First-principles data

When an O atom (bonded to 4 In and 1 Zn; to 3 In and 1 Zn without the defect; 3.93 Å from the defect) at interstitial H (charge -1; as a hydroxyl; nearest metals In at 2.6 Å, In at 2.8 Å, In at 2.8 Å, In at 2.8 Å and In at 3.2 Å) in a-InZnO (In:Zn = 2:1) is calculated with LAK on r2SCAN geometries (remark: such values missed their lab check; a learned potential made the glass; it may ionize in a larger cell; metals trap two of the electrons, and in HSE06 such forms are almost never as stable as charge +1; includes a lasting rearrangement of the glass), the ¹⁷O quadrupole coupling constant (C_Q) is 1.97 MHz. We ran r2SCAN on an O atom (bonded to 2 Ga and 1 Zn; 3.05 Å from the defect) at an O vacancy holding one H (charge +1; as H on metal; the missing O was bonded to 3 Ga; nearest metals Ga at 1.9 Å, Ga at 2.4 Å, Ga at 2.8 Å, Zn at 2.9 Å and Zn at 3.4 Å) in amorphous Ga-Zn oxide (Ga:Zn = 1:1) (remark: such values missed their lab check; a learned potential made the glass) and found that its ¹⁷O quadrupole coupling constant (C_Q) is 5.91 MHz and its quadrupolar asymmetry parameter ηQ is 0.48.